DFT results

Within rev-vdW-DF2, the elementary step Rh(CH₃NC(CH₃)NCH₂)* ⟶ Rh* + CH₃NC(CH₃)NCH₂* on Al/Rh-terminated RhAl(110) (remark: an earlier saddle may be higher) is found to have a transition-state Rh–N bond length for the bond being broken of 2.69 Å, an imaginary frequency of the transition state (magnitude, rigid slab) of 59 cm^-1, a transition-state net Bader charge of the adsorbate of -1.76 e and an E_ZPE(TS) − E_ZPE(IS) of 0.00 eV. Within rev-vdW-DF2, the reaction Rh(Me-amd)* + O* → Rh* + CH3NC(CH3)(O)NCH3* on Rh(111) (Me-amd: N,N'-dimethylacetamidinate) (remark: the saddle is only one stage's, and another may be higher; the barrier may be too low, as DFT didn't follow the whole path; DFT didn't follow the whole path) is found to have a transition-state Rh–N bond length for the bond being broken of 2.63 Å, a C–O distance in the transition state, forming bond of 1.39 Å, an imaginary frequency of the transition state (magnitude, rigid slab) of 104 cm^-1, a transition-state net Bader charge of the adsorbate of -0.45 e and an E_ZPE(TS) − E_ZPE(IS) of -0.03 eV.